At the r²SCAN level, the Ir4Rh3(001) surface (space group I4/mmm, No. 139) (t_film = 13.3 Å) shows a specific surface energy of 2.54 J m-2.
At the AM05 level, the Y3Ni2AuIn3(10-10) surface (space group P-62m, No. 189) (t_film = 6.5 Å) (remark: doubtful: it includes the strain energy of another functional's geometry) shows a specific surface energy of 1.56 J m-2.
According to PET-OMat-S (machine-learned potential), the Cd4Se3Te(11-20) surface (space group R3m, No. 160) (t_film = 4.4 Å) has a specific surface energy of 0.19 J m-2.
At the MACE-MPA-0 (machine-learned potential) level, the Ta4WMo5(110) surface (space group P4/mmm, No. 123) (t_film = 4.5 Å) shows a specific surface energy of 2.61 J m-2.